Computed values

Task: estimate the PBEsol on HSE06 geometries result for the Si–vacancy pair in diamond (C) (charge +1, spin 1/2, about C2h symmetry, nucleus: Si with 6 C at 1.98 to 2.00 Å, part of the defect, 1.98 Å from the atom with the most spin) (remark: the isotropic part lacks core polarization).
Answer: ²⁹Si isotropic hyperfine coupling constant 38.0 MHz and ²⁹Si anisotropic hyperfine parameter b (with A∥ = a + 2b) 0.61 MHz

Q: What does rev-vdW-DF2 on r2SCAN+rVV10 geometries give for the reaction Si-N + H2S → Si-SH + H-N of one molecule with one Si-N bond in amorphous SiOCN (hydrogen content 11 at.%, cell composition Si40O40N18C10H14) (averaged over 3 representative bonds) (remark: the same calculation in r2SCAN+rVV10 missed its lab check on reaction energies; the glass is a bond-switching model; at some sites the attacked bond doesn't fully break)?
A: The Δ_rE relative to the infinitely separated molecule and glass, negative if exoergic is 1.48 eV.

Task: estimate the harmonic transition-state theory on r2SCAN+rVV10//rev-vdW-DF2 result for the reaction AlCpI2* → AlI2* + (Cp)* on Al/Rh-terminated RhAl(110) (remark: the same calculation in rev-vdW-DF2 missed its lab check on barriers; a pose with a barely broken bond is lower; the barrier may be far too high, as the path may not begin at the reactant's lowest pose; only an estimate, as no saddle converged).
Answer: log10 of the reverse rate constant in s⁻¹ at 300 °C, per site at unit coverages 10.3

Q: What does r2SCAN+rVV10 give for the reaction Si2Cl6 → SiCl3* + SiCl3* (dissociative adsorption; SiCl3 = trichlorosilyl) on bare Cu2O(111) (simulation cell of area 1.24 nm²)?
A: The pre-reaction HOMO level of the slab relative to E_vac is -5.20 eV and the slab LUMO energy relative to vacuum before the reaction step is -4.31 eV.

Task: estimate the r2SCAN result for an Ag-for-Si substitution in 4H-SiC (4H polytype, charge -3, on the Si site with 4 C at 1.88 to 1.89 Å, atom: C with 3 Si at 1.79 Å and 1 Ag at 2.14 Å, 2.1 Å from the defect).
Answer: ground-state Bader charge of C -2.56 e and change in C Bader charge relative to the perfect crystal 0.17 e

Task: estimate the r2SCAN result for W5Si3 (I4/mcm) (W5Si3-type phase, under pure shear stress on (110) along [1-11]).
Answer: shear-induced dilatation at 21% shear strain 3.0 %, shear-induced dilatation at 22.8% shear strain 3.5 % and shear-induced dilatation at 24.5% shear strain 4.0 %

Task: estimate the RPBE//rev-vdW-DF2 result for MoO2I2* + H* → MoO2I* + HI* on Mo(321) predosed to 10.8 H per nm² (A = 1.11 nm²) (remark: the layer rearranges into a higher form than its reference, and a lower one may exist; it may split as it lands; the path's real top is probably higher; only an estimate, as no saddle converged).
Answer: E_TS − E_IS, with the reactants adsorbed separately as the initial state 2.03 eV

Task: estimate the PBEsol on HSE06 geometries result for an Ir-for-Al substitution in alpha-Al2O3 (R-3c) (charge -3, spin 1/2, about C1 symmetry, nucleus: O with 4 Al at 1.79 to 2.08 Å, 2.84 Å from the atom with the most spin) (remark: this charge is never the stable one).
Answer: ¹⁷O isotropic hyperfine coupling constant -7.30 MHz, axial component of the ¹⁷O hyperfine tensor, (A∥ − A_iso)/2 -2.14 MHz, ¹⁷O quadrupole coupling constant 2.63 MHz and net unpaired spin inside the atomic Voronoi polyhedron 0.011 electrons

Q: What does r2SCAN give for Pd diffusing by the vacancy mechanism in ZrSi2 (Cmcm) (replacing Si, paired with a vacancy on the Si sublattice, axis lengths c < a < b) (remark: not checked against measurements; activation energies built on it missed their lab check)?
A: The activation energy for migration within the (010) plane is 1.41 eV, the upper bound on the barrier to 3D long-range migration, E_m is 2.26 eV and the energy of the highest solute–vacancy exchange transition state above the lowest-energy solute–vacancy pair is 1.41 eV.

Q: What does optB88-vdW on rev-vdW-DF2 geometries give for an ordered monolayer of the phosphonic acid C6H7O3P (R-PO(OH)2 → RPO3* + H2, R = phenyl) on clean rhodium (111) surface (grafting density 4.6 molecules/nm², 2 per simulation cell) (remark: this kind of calculation missed its lab check; such changes were mostly too negative; noisy by about 0.05 eV)?
A: The change in work function after coating (Δφ) is -1.29 eV.

Q: What does r2SCAN + T-matrix give for Cu in an interstitial position in baddeleyite-type HfO2 (net charge +1 e) (remark: not checked against measurements; the defect's scattering is probably a little low; a charged defect's resonance can depend on the cell's size; the host's anharmonic force constants fit less well than usual)?
A: The ν_res, lowest resonant scattering frequency of phonons, sharp or broad, from phase shifts is 1.5 THz.

Q: What does harmonic transition-state theory on RPBE//rev-vdW-DF2 give for the reaction Al(dmap)I2* → Al(dmap)I* + I* on Al/Ni-terminated NiAl(110) (dmap: 1-dimethylamino-2-propoxide) (remark: a bond is so stretched that an adsorbate may be little more than its pieces; the barrier may be too low, as DFT didn't follow the whole path; the reactant is unbound in this method, so this means little)?
A: The log10 of the forward rate constant in s⁻¹ at 200 °C is 12.4.